We ran HSE06 on a V_O–H complex near the SiO2/polar GaN interface (a-SiO2/GaN(0001) Ga-face, interface 1, 2.5 Å into the a-SiO2) (remark: one site in one model; the defect moves or rebonds away from this site; the passivant doesn't stay bonded at the defect; not checked against measurements) and found that its hydrogen binding energy relative to the interstitial 3.9 Å inside amorphous SiO2, with the Fermi level at the GaN valence band maximum (positive if bound) is -0.60 eV and its binding energy of H referenced to interstitial H (3.9 Å into the amorphous SiO2), Fermi energy at mid-gap of GaN, positive = bound is -0.44 eV.